Calculated properties

1. γ-InSe (R3m), Bi on Se's site, on the 3a site with 3 In neighbours at a mean 2.65 Å: r2SCAN+rVV10 with HSE06 band edges (remark: this method missed its lab check) highest stable charge state 0.00 e, lowest stable charge state -1 e
2. cubic La2O3 (Ia-3), In on La's site, on the 8a site with 6 O neighbours at a mean 2.45 Å: r2SCAN with HSE06 band edges highest stable charge state 2 e, lowest stable charge state -2 e
3. ordered In0.25Al0.75P (No. 215), point defect K_In, alloy with an ordered atomic arrangement: hybrid DFT (HSE06) (remark: a charge may not be stable; a further charge may be stable) highest stable charge state 3 e